## wurtzite indium nitride (10-10) in P63mc, t_film = 6.1 Å
hybrid DFT (HSE06) results
electron affinity (EA): 4.4 eV
measured: InN (P63mc): electron affinity = 5.8 eV

## In4Se3S, sheet
DFT-PBEsol results
remark: doubtful
electron affinity (EA): 4.4 eV

## ordered Hg0.5Zn0.5Se (110) in I-42d, t_film = 6.3 Å
N12-SX results
electron affinity (EA): 3.8 eV

## ScGaN2 in Cm, (010) surface, 6.7 Å film
SG4 results
electron affinity (EA): 2.3 eV